Computed values

Crystal	Symmetry	Case	Method	Remark	Result
HfSnO<sub>4</sub>	No. 88	pressurized to 4 GPa	MS2	-	reciprocal of the direction-averaged inverse hole effective mass 1.897 m_0
BaGdFe<sub>4</sub>O<sub>7</sub>	No. 4	-	PBE+U	-	highest spin moment of any atom 6.840 Bohr magnetons
TaNiSi	No. 216	-	PBE	-	wavenumber of the lowest-lying optical phonon at the Brillouin zone centre (negative if imaginary) 229.0 1/cm
LiBi<sub>6</sub>Se<sub>8</sub>	No. 148	at the lattice parameters of LiMo<sub>6</sub>Se<sub>8</sub>	PBEsol	-	avg. NN distance r<sub>NN</sub> 2.510 Å; mean distance d<sub>avg</sub> of the 9 nearest atoms from the Bi site 3.073 Å
In<sub>7</sub>P<sub>4</sub>As<sub>3</sub>	No. 8	-	PBEsol+D3(BJ)	-	conduction-band effective mass 0.03 m_0
KTiHf<sub>2</sub>O<sub>6</sub>	No. 38	-	SCAN	-	highest spin moment of any atom 0.904 Bohr magnetons
GeSiO<sub>4</sub>	No. 5	biaxial ε<sub>∥</sub> = +1%, (010) plane	PBE	-	mean atomic volume 16.5 Å³/atom
TiNbS<sub>4</sub>	No. 65	-	optB88-vdW	-	total density of states (TDOS) at E<sub>F</sub> 0.505 states/eV per atom
LiCuO	No. 139	sheared by +1.12% between the [110] and [001] axes	PBE	doubtful	conduction-band effective mass 0.68 m_0
TaNb<sub>3</sub>Co<sub>8</sub>	No. 160	biaxial ε<sub>∥</sub> = -3%, (0001) plane	PBEsol	-	density of states within about 0.4 eV of the Fermi energy 1.423 states/eV per atom; E<sub>strained</sub> − E<sub>unstrained</sub> 37.85 meV/atom; average in-plane stress (σ<sub>xx</sub> + σ<sub>yy</sub>)/2 (tensile > 0) -17.36 GPa
SnCl<sub>5</sub>	-	sheet	r2SCAN	-	work function φ 7.16 eV
InAl<sub>3</sub>N<sub>4</sub>	No. 156	-	SevenNet-0 (machine-learned potential)	-	enthalpy of formation -0.98 eV per atom
CrMoN<sub>2</sub>	No. 166	-	MACE-MPA-0 (machine-learned potential)	not the ground state	mean atomic volume 9.6 Å³/atom
HfMoO5	C2	at 2 GPa	PBEsol	-	lattice parameter a 12.83 Å; b-axis lattice constant 4.838 Å; cell parameter along the c axis 5.530 Å; density ρ 7.047 g cm⁻³; avg. NN distance r<sub>NN</sub> 1.873 Å; d<sub>min</sub>(O–first shell) 1.755 Å
Pd<sub>2</sub>TeSe<sub>3</sub>	No. 4	-	PBEsol	-	density of states within about 0.4 eV of the Fermi energy 0.565 states/eV per atom
Ta<sub>2</sub>W<sub>3</sub>MoN<sub>6</sub>	No. 156	+3% (11-20) biaxial strain, out-of-plane dimension fixed	r2SCAN+rVV10	-	density of states within about 0.4 eV of the Fermi energy 0.641 states/eV per atom
tin dioxide	-	sheet, uniaxially strained in-plane by +2%, normal to a shortest lattice vector	rSCAN	-	valence band maximum below the vacuum level 8.76 eV
WMoSe<sub>3</sub>Te	No. 156	-2.4% uniaxial deformation along [0001]	WC	-	computed bandgap 0.48 eV
Hf5ZrN6	P-6m2	-2% biaxial strain in the (0001) plane	LAK	-	density of states within about 0.4 eV of the Fermi energy 0.246 states/eV per atom
manganite (HMnO<sub>2</sub>)	-	pressurized to 16 GPa	MS2	-	magnetic moment 0.00 μB/atom
ZrTi<sub>3</sub>N<sub>4</sub>	No. 12	biaxial ε<sub>∥</sub> = +2%, (010) plane	PBE	-	lattice parameter a 10.38 Å; b-axis lattice constant 3.034 Å; cell parameter along the c axis 5.450 Å; density ρ 5.715 g cm⁻³; avg. NN distance r<sub>NN</sub> 2.133 Å; d<sub>min</sub>(Ti–first shell) 2.103 Å
ReMo3S5Se3	No. 6	ε_biax = +0.75% in the (001) plane	r2SCAN+rVV10	-	density of states within about 0.4 eV of the Fermi energy 0.263 states/eV per atom
Li3PS4	I-42m	at 2.5 GPa	PET-OMAD-S (machine-learned potential)	without LO-TO splitting	highest phonon wavenumber at q = 0 (without LO–TO splitting) 543 1/cm
CaCdSn	No. 189	-	PET-OMat-S (machine-learned potential)	-	mean atomic volume 27.3 Å³/atom